Simulation summary

With DFT-r2SCAN, we obtain for Mg₃Cu₂Ga₃ (Cmcm, No. 63) a colour parameter L* of 85, a CIELAB a* (+ red, − green) of 3, a b* coordinate in CIELAB colour space of -1 and a colour coordinate C* (CIELAB) of 3.

Calculations on Ca2Pd9Bi (P4/mmm) with DFT-r2SCAN yield a colour parameter L* of 79, a CIELAB a* (+ red, − green) of -1, a b* coordinate in CIELAB colour space of 0.00 and a colour coordinate C* (CIELAB) of 1.

Calculations on Ta4Ni2N (Fd-3m) with DFT-r2SCAN yield a colour parameter L* of 77, a CIELAB a* (+ red, − green) of 2, a b* coordinate in CIELAB colour space of 2 and a colour coordinate C* (CIELAB) of 3.

With DFT-r2SCAN, we obtain for KCu₆P₂ (P4/mmm, No. 123) a colour parameter L* of 69, a CIELAB a* (+ red, − green) of -2, a b* coordinate in CIELAB colour space of -1 and a colour coordinate C* (CIELAB) of 3.